First-principles data

Q: What does optB88-vdW//rev-vdW-DF2 give for SiHI* → SiH* + I* on Si-terminated HfSi(210) (b < c < a) (remark: not checked against measurements)?
A: The ΔE of reaction with adsorbates at infinite separation is -0.08 eV.

Task: estimate the r²SCAN+rVV10 result for the reaction O-H* + O-TiCl3* → (O)2TiCl2* + HCl (later ligand exchange; following O-H* + TiCl4 → O-TiCl3* + HCl; the grafted Ti is bonded to two O and one OH of the surface) on OH-covered a-Ta2O5 with 4.7 OH nm⁻² (1.27 nm² simulation cell) (remark: not checked against measurements; may be largely strain; one patch of a glass that a learned potential made).
Answer: ΔE_rxn (separated products) 0.67 eV, reaction energy to the adsorbed products, before desorption 0.40 eV and E_des of the gaseous product 0.27 eV

Task: estimate the HSE06-D3(BJ)//r²SCAN+rVV10 result for the ligand transfer F* + Hacac → acac* + HF, which hands acac to a top Zn atom (originally bonded to 5 F) on (110) ZnF2 (in-plane supercell area: 1.65 nm2) (remark: not checked against measurements; the product has a lower form).
Answer: reaction energy from the separated reactants to the separated products 0.13 eV and desorption energy (E_des) of the gas-phase product 0.78 eV

Q: What does RPBE//r²SCAN+rVV10 give for the reaction H* + H* → H2(g) (recombinative desorption) at two top atoms that face each other across a trough (Ge-H and Ge-H) on H-passivated Ge(110) (1.36 nm² simulation cell) (remark: not checked against measurements)?
A: The ΔE_rxn (separated products) is 1.26 eV, the reaction energy to the adsorbed products, before desorption is 1.27 eV and the E_des of the gaseous product is -0.01 eV.

Q: What does RPBE//r²SCAN+rVV10 give for the reaction O-H* + O-Zr(C5H5)(NMe2)2* → (O)2Zr(C5H5)(NMe2)* + HNMe2 (later ligand exchange; following O-H* + ZrCp(NMe2)3 → O-Zr(C5H5)(NMe2)2* + HNMe2; the grafted Zr is bonded to one O of the surface) on Si(100)-(2×1), with one OH and one H on each dimer, and every OH on the same side of the row (1.18 nm² cell) (remark: not checked against measurements; may be largely strain)?
A: The reaction energy ΔE with the products at infinite separation is -0.57 eV, the reaction energy to the adsorbed products, before desorption is -0.31 eV and the desorption energy E_des of the gaseous product is -0.26 eV.

Q: What does r²SCAN+rVV10//rev-vdW-DF2 give for the reaction Hf(CH3O)(MeCp)2(CH3)(NH2)* → Hf(CH3O)(MeCp)2(CH3)(NH)* + H* on Hf/N-terminated HfN(100) (remark: this method puts whole depositions too far uphill)?
A: The ΔE of reaction with adsorbates at infinite separation is -0.34 eV.

Q: What does rev-vdW-DF2 give for the elementary step AlH(CH3)2* → Al(CH3)2* + H* on RhAl(110) (Al/Rh termination, Rh precoverage 15.8 nm⁻²) (periodic surface cell of 1.01 square nanometres) (remark: this method puts whole depositions too far uphill; a bond is so stretched that an adsorbate may be little more than its pieces; a pose with a barely broken bond is lower; an adsorbed state may be short-lived; it may split as it lands)?
A: The ΔE of reaction with adsorbates at infinite separation is 0.10 eV.

Task: estimate the r²SCAN+rVV10//rev-vdW-DF2 result for the reaction Al(CH3CH(CH2)CH3)2* → Al(CH3CH(CH2)CH3)* + CH3CH(CH2)CH3* on Al/Cu-terminated η2-CuAl(001) (axes b < c < a) (remark: this method puts whole depositions too far uphill).
Answer: ΔE of reaction with adsorbates at infinite separation -0.04 eV

Q: What does RPBE//rev-vdW-DF2 give for the dissociation of adsorbed HCOOH into adsorbed COOH and H on Rh(100) (remark: not checked against measurements)?
A: The ΔE of reaction with adsorbates at infinite separation is -0.40 eV.

Task: estimate the rev-vdW-DF2 result for the elementary reaction AlH3Br(ads) + ZrBr3(ads) → ZrHBr3(ads) + AlH2Br(ads) on the Al-terminated (110) surface of ZrAl3 (D0_23) (remark: this method puts whole depositions too far uphill).
Answer: ΔE of reaction with adsorbates at infinite separation -0.79 eV

Task: estimate the HSE06-D3(BJ)//r²SCAN+rVV10 result for the ligand transfer F* + SiCl4 → Cl* + SiFCl3, which hands Cl to a top Ga atom (originally bonded to 5 F; already with 1 Cl in place of as many F) on GaF3(01-12) at its fivefold site (in-plane supercell area: 2.01 nm2) (remark: not checked against measurements; other bonds change too; the ligand ends on another atom).
Answer: reaction energy from the separated reactants to the separated products -0.96 eV and desorption energy (E_des) of the gas-phase product 0.14 eV

Task: estimate the rev-vdW-DF2//r²SCAN+rVV10 result for the etch step (*C)3CH + O(g) → (*C)3C• + OH(g) (O• taking H) on hydrogen-terminated diamond(111), one H atom per top C (in-plane supercell area: 0.88 nm2) (remark: not checked against measurements; other bonds change too).
Answer: reaction energy from the separated reactants to the separated products -0.29 eV, E(adsorbed products) − E(separated reactants) -4.70 eV and desorption energy (E_des) of the gas-phase product 4.40 eV

Task: estimate the optB88-vdW//rev-vdW-DF2 result for O loss from adsorbed N2O to give N2* and O* on Ir(111) after preadsorption of 1.9 C5H5 per nm² (periodic surface cell of 1.61 square nanometres) (remark: not checked against measurements; the layer rearranges into a lower form than its reference; the layer has a lower arrangement that the search missed).
Answer: ΔE of reaction with adsorbates at infinite separation -2.05 eV

Q: What does rev-vdW-DF2//r²SCAN+rVV10 give for the reaction O-H* + HfCl4 → O-HfCl3* + HCl (first ligand exchange) on hydroxylated monoclinic HfO2(-111), with 2.3 terminal OH, 2.3 bridging OH and 2.3 H2O per nm² (1.31 nm² cell) (remark: not checked against measurements; other bonds change too)?
A: The reaction energy from separated reactants to separated products is -0.96 eV.

Q: What does r²SCAN+rVV10//rev-vdW-DF2 give for the reaction Al(CH3CH(CH2)CH3)(Me-amd)* → Al(CH3CH(CH2)CH3)* + Me-amd* on Al-terminated NiAl(100) (Me-amd: N,N'-dimethylacetamidinate) (remark: this method puts whole depositions too far uphill)?
A: The ΔE of reaction with adsorbates at infinite separation is -0.04 eV.

Q: What does rev-vdW-DF2 give for the reaction Si3H8* → SiH3SiH2* + SiH3* on Si-terminated PtSi(011) (axes b < a < c) precovered with 6.3 Cl per nm² (1.58 nm² cell) (remark: not checked against measurements; the surface itself rearranges)?
A: The ΔE of reaction with adsorbates at infinite separation is -0.05 eV.

Q: What does HSE06-D3(BJ)//r²SCAN+rVV10 give for the etch step (*N)(*O)2Si(NH2) + HF(g) + HF(g) → (*N)(*O)2SiF + HF(g) + NH3(g) (HF replacing NH2, with a second HF as the proton's relay) on a-Si2N2O slab carrying 1.7 NH2, 3.4 OH and 3.4 NH per nm² of surface (attack on the 1.71 Å bond of the Si with pre-reaction bonds to O (1.63, 1.64 Å) and N (1.71, 1.72 Å), in a cell of 1.18 nm²) (remark: not checked against measurements; its edge-sharing tetrahedra may be unusually reactive; one patch of a glass that a learned potential made; one site of one small amorphous model; the surface is metastable, as it has a lower form)?
A: The reaction energy from separated reactants to separated products is -0.83 eV, the final-state energy relative to the separated reactants (products still adsorbed) is -1.91 eV and the desorption energy E_des of both gas-phase products is 1.08 eV.

Task: estimate the r²SCAN+rVV10 result for the etch step SOCl2(g) → Cl (on 1 Sn) + SOCl (on 1 O and 1 Sn) (SOCl2 breaking its S-Cl bond) on bare (110)-oriented rutile SnO2 surface (lateral cell size: 1.29 nm²) (remark: not checked against measurements; sensitive to the slab's thickness).
Answer: energy of reaction (infinitely separated reactants to product) -2.84 eV

Q: What does rev-vdW-DF2//r²SCAN+rVV10 give for the etch step (*N)2(*NH)Si(NH2) + HF(g) + H2O(g) → (*N)2(*NH)SiF + H2O(g) + NH3(g) (HF replacing NH2, with H2O as the proton's relay) on amorphous Si3N4 functionalized with NH2 (4.3/nm²) and NH (4.3/nm²) (Si site with initial Si-N bond lengths of 1.71, 1.71, 1.81 and 1.85 Å, cleavage of the 1.71 Å bond, 1.16 nm² surface cell) (remark: not checked against measurements; its edge-sharing tetrahedra may be unusually reactive; one patch of a glass that a learned potential made; one site of one small amorphous model; the surface is metastable, as it has a lower form)?
A: The reaction energy from separated reactants to separated products is -0.92 eV, the final-state energy relative to the separated reactants (products still adsorbed) is -1.88 eV and the desorption energy E_des of both gas-phase products is 0.96 eV.

Q: What does r²SCAN+rVV10 give for the etch step (*GeH)(*Si)2Si(OH) + HBr(g) → (*GeH)(*Si)SiBr(OH) + *SiH (HBr breaking the Si-Si back bond) on OH- and H-capped Si0.5Ge0.5(100) (each dimer's Si bearing OH, its Ge bearing H, on alternate sides of the row) (before the step the site Si has bonds of 1.66 (to O), 2.35 and 2.37 (to Si) and 2.47 Å (to Ge), 1.22 nm² slab cell) (remark: not checked against measurements; one random arrangement of the alloy; other bonds change too)?
A: The product energy with respect to the separated reactants is -0.58 eV.

Task: estimate the r²SCAN+rVV10//rev-vdW-DF2 result for the dissociation step Mo(NH2)(CO)4(ad) → Mo(CO)4(ad) + NH2(ad) on β-Mo2N(001) with mixed Mo/N termination (remark: this method puts whole depositions too far uphill; a ligand is bound by another atom than usual; a bond is so stretched that an adsorbate may be little more than its pieces).
Answer: ΔE of reaction with adsorbates at infinite separation 0.45 eV

Task: estimate the r²SCAN+rVV10 result for the reaction GeH4(g) → GeH3* + H* (dissociative adsorption; GeH3 goes to the Al adatom and H to the N rest atom) at an adatom and the nearest rest atom (bare Al and bare N) on clean AlN(000-1)-2×2 with Al adatoms (1.00 nm² cell) (remark: not checked against measurements; other bonds change too; the product isn't quite the equation's).
Answer: E_rxn (product vs. separated reactants) -2.07 eV

Task: estimate the RPBE//rev-vdW-DF2 result for CO* dissociation to C* and O* on the Si/Ti termination of Ti5Si3(0001) (remark: not checked against measurements; the program warned about an electronic state; an adsorbed atom has sunk below the surface).
Answer: ΔE of reaction with adsorbates at infinite separation -4.29 eV

Task: estimate the optB88-vdW//rev-vdW-DF2 result for the elementary step CCHCHCHCCC* → CCHCHCHC* + C2* on RuAl(110) with mixed Al/Ru termination (remark: not checked against measurements).
Answer: ΔE of reaction with adsorbates at infinite separation -0.27 eV

Q: What does r²SCAN+rVV10 give for the reaction N-TiCl3* + NH → N-TiCl2(NH)* + Cl (ligand's substitution by a radical; following N-H* + TiCl4 → N-TiCl3* + HCl; the grafted Ti is bonded to one N and two NH of the surface) on TiN(111) where the next N layer is entirely NH (0.93 nm² simulation cell) (remark: not checked against measurements)?
A: The reaction energy from separated reactants to separated products is -0.18 eV.

Q: What does rev-vdW-DF2 give for CHOH(a) → HCO(a) + H(a) on the Al-terminated (10-11) face of Ni2Al3 (remark: not checked against measurements)?
A: The ΔE of reaction with adsorbates at infinite separation is -1.54 eV.

Q: What does PBE0-D3(BJ) on r²SCAN+rVV10 geometries give for the reaction Si-O + HBr → Si-Br + H-O of one molecule with one Si-O bond in amorphous silicon oxycarbide with 9% C and no H (modelled as Si42C10O64) (at one 1.67 Å bond picked for a low product, with the attacked Si bonded to 4 O, and the leaving O to 2 Si at an angle of 133° to the bond) (remark: the same calculation in r2SCAN+rVV10 missed its lab check on reaction energies; the glass is a bond-switching model)?
A: The energy change on reaction, starting from the free gas and the gas-free glass (negative when favoured) is -1.24 eV.

Q: What does r²SCAN+rVV10//rev-vdW-DF2 give for the surface reaction CH2C(C)NH2_ads → CHC(C)NH2_ads + H_ads on CoSi2(110), Co/Si termination (remark: not checked against measurements)?
A: The ΔE of reaction with adsorbates at infinite separation is 0.13 eV.

Task: estimate the RPBE//r²SCAN+rVV10 result for the etch step *RuO3 + *Cl → RuO3Cl(g) (the Ru is an adatom, and takes Cl from the terrace) on Ru(10-10) with a terrace Cl coverage of 6.5 nm⁻² (in-plane supercell area: 0.92 nm2) (remark: not checked against measurements; its electronic state is in doubt; r2SCAN+rVV10's magnetism here may be an artefact).
Answer: reaction energy to the adsorbed products, before desorption -0.31 eV and reaction energy to the adsorbed product in its most stable configuration found -0.52 eV

Task: estimate the r²SCAN+rVV10//rev-vdW-DF2 result for the reaction CN* → C* + N* on Mo(321) precovered with 9.0 C per nm² (1.11 nm² cell) (remark: not checked against measurements; the surface itself rearranges; the search may have missed a lower arrangement of the layer; may include a further rebuilding of the surface).
Answer: ΔE of reaction with adsorbates at infinite separation -0.82 eV

Q: What does RPBE//rev-vdW-DF2 give for the dissociation of adsorbed CH2NC into adsorbed CH2 and CN on the Si-terminated Mo5Si3(110) surface (remark: not checked against measurements)?
A: The ΔE of reaction with adsorbates at infinite separation is -0.35 eV.

Task: estimate the r²SCAN+rVV10//rev-vdW-DF2 result for the dissociation of WOCl4* into WCl4* and O* on the Si-terminated (112) surface of tetragonal WSi2 precovered with 14.5 Si/nm² (periodic surface cell of 1.24 square nanometres) (remark: this method puts whole depositions too far uphill; the surface itself rearranges; the layer rearranges into a lower form than its reference; an adsorbed state may be short-lived; the search may have missed a lower arrangement of the layer).
Answer: ΔE of reaction with adsorbates at infinite separation -1.35 eV